DFT results

cubic boron phosphide, Ti_B, defect charge +1, Ti relaxes away from the ideal site by r²SCAN + T-matrix (remark: not checked against measurements) => resonant frequency of phonon–defect scattering 4.6 THz
(0001) surface of β-Si3N4 with 6.0 OH and 6.0 NH groups per square nanometre, reaction N-H* + Hf(NMe2)4 → N-Hf(NMe2)3* + HNMe2 (Hf(NMe2)4 = tetrakis(dimethylamido)hafnium) at a full inhibitor layer of (dimethylamino)trimethylsilane (bound by SiMe3(NMe2) + H* → SiC3H9* + C2H7N; 2.0 per nm²), less one molecule per cell,, 1.50 nm² supercell by HSE06-D3(BJ)//r²SCAN+rVV10 (remark: not checked against measurements; other bonds change too; the slab has a lower form) => net reaction energy with reactants and products at infinite separation -0.62 eV
Ge (Fd-3m) with Bi on 3.12% of the Ge sites (1.4×10²¹ cm⁻³), periodic array of neutral dopants, at the undoped r2SCAN lattice, no spin-orbit coupling, conduction band edge taken at L by DFT (r2SCAN) (remark: not checked against measurements) => electron–dopant scattering potential (rms matrix element × cell volume) for states 1.11 Å⁻¹ apart and 0.03 eV from the band edge 46 eV Å³
H-covered GaN(0001)-2×2 with N adatoms, reaction H(g) + H* → H2(g) (abstraction by a radical) at a surface N adatom, 1.05 nm² cell by transition-state theory on ωB97M-V//r²SCAN+rVV10 (remark: r2SCAN+rVV10 missed its lab check on barriers) => lg(r/s⁻¹) per free surface site, gas → TS, 1 Torr, 700 °C 2.6, lg(r/s⁻¹) per free surface site, gas → TS, 1 Torr, 900 °C 3.2, lg(r/s⁻¹) per free surface site, gas → TS, 1 Torr, 1100 °C 3.6
amorphous SiO2 with 4.1×10¹⁴ OH/cm², reaction [C2H3O2]* + Ta(NMe2)5 → NMe2* + [C2H3O2]Ta(NMe2)4 (Ta(NMe2)5 = pentakis(dimethylamido)tantalum) at a full inhibitor layer of acetic acid (bound by AcOH + OH* → C2H3O2* + H2O; 3.4 per nm²), less one molecule per cell,, cell footprint 1.45 nm², gas pressure set to 10 Pa by transition-state theory on ωB97M-V//r²SCAN+rVV10 (remark: not checked against measurements; an unconfirmed saddle; one patch of a glass that a learned potential made; the slab has a lower form; with estimated vibrations) => decadic logarithm of the rate coefficient in s⁻¹ for reaction out of the adsorbed state at 250 °C 0.7
initially bare Mo(110), after adsorbing 14.3 H per nm², 0.84 nm² cell by r²SCAN+rVV10 (remark: this method missed its lab check on level shifts) => electron work function 4.69 eV, shift in work function (ΔΦ) caused by the surface modification 0.03 eV
low-density a-InGaZnO4 model with ρ = 5.24 g·cm⁻³, H atom (neighbours Zn at 1.55 Å (which has 2 O); nearest O at 2.74 and 2.77 Å) at an O vacancy holding one H (charge 0; as H on metal; the missing O was bonded to 1 In, 1 Ga and 1 Zn; nearest metals Zn at 2.1 Å, Ga at 2.2 Å, In at 2.3 Å, Zn at 2.8 Å and In at 3.0 Å) by DFT (r2SCAN) (remark: not checked against measurements; a learned potential made the glass; this form is never the stable one in HSE06) => isotropic hyperfine constant A_iso of ¹H 63.8 MHz, weakest principal hyperfine coupling to the hydrogen-1 nucleus 61.8 MHz, principal hyperfine parameter A_ii of ¹H (second largest in magnitude) 62.4 MHz, ¹H HFCC (largest-magnitude principal component) 67.2 MHz
monoclinic hafnium oxide (space group P2_1/c, #14), H_i-N_i complex, overall spin moment 1 μB when the defect charge is +1, 0 μB when it is 0, metastable arrangement when it is 0 by DFT (r2SCAN) (remark: one charge is never the lowest (negative U); this method missed its lab check) => E(+/0) - E_VBM 1.42 eV, E_CBM - E(+/0) 3.17 eV
monoclinic zirconia, Si_Zr-H_i complex, charge -1, C1 symmetry, local vibrational mode: the highest of 6, mainly a stretch of Si-H by RPBE at r²SCAN's lattice => harmonic frequency 2654 cm⁻¹
dissociative electron ionisation of an isolated (CH2SiH3)2 molecule giving neutral SiH3CHCH2SiH3, H⁺ and 2 outgoing electrons, parent molecule: 1,4-disilabutane by PBE0-D3(BJ)//ωB97X-D3(BJ) (remark: not checked against measurements) => reaction threshold energy from thermochemistry at 0 K 17.50 eV
vanadium nitride (VN) (space group P-6m2, #187), H_i migration, excluding tunneling effects, slowest principal axis of D, parallel to the (001) plane by r²SCAN + harmonic transition-state theory (remark: not checked against measurements) => log10 of the diffusion coefficient in m²/s at 100 °C -30.8, log10 of the diffusion coefficient in m²/s at 400 °C -19.5, log10 of the diffusion coefficient in m²/s at 800 °C -14.3, apparent activation energy of the diffusion coefficient at 400 °C 1.87 eV, log10 of the diffusion pre-exponential factor D_0 (m²/s) at 400 °C -5.5
(0001) surface of cobalt with one adatom, reaction Co* + 2 H(Me2amd)(g) → Co(Me2amd)2(g) + H2(g) (Me2amd = N,N'-dimethylacetamidinate) at the added Co atom (originally bonded to 3 Co), 1.31 nm² surface cell by r²SCAN+rVV10 (remark: not checked against measurements; another spin state is close in energy) => overall ΔE per removed atom 0.67 eV
diamond cubic Si (space group Fd-3m), Au on Si's site, charge 0, spin 1/2, about C1 symmetry, nucleus: Si with 3 Si at 2.30 to 2.39 Å and 1 Au at 2.41 Å, 3.82 Å from the atom with the most spin by DD-PBE0 on HSE06 geometries (remark: not the lowest state that a search found; the ground state is unsure) => Voronoi atomic spin population ρ -0.015 electrons
aqueous [Ir(OH)4(H2O)2]⁻, octahedral, singlet by B3LYP-D4/C-PCM with no outer waters => d(O–H) of the most positively charged hydrogen 0.974 angstrom, zero-point vibrational energy (ZPVE) 267.3 kJ mol⁻¹, iridium coordination number (CN) 6
gaseous W(NtBu)2(OEt)2 by PBE0-D3(BJ) => r(W-N) between the central atom and the ligand 1.748 angstrom, r(W-O) between the central atom and the ligand 1.887 angstrom, intrinsic atomic orbital (IAO) charge of the central W atom 1.64 e, Bader partial charge on the W centre 2.70 e
the reaction cyclo[C(CH2CH3)(O)CHCHCHCH]* → CH3CH2C(O)CHCHCHCH* on Ir(111) by rev-vdW-DF2 (remark: not checked against measurements) => reaction energy with each species adsorbed separately -0.16 eV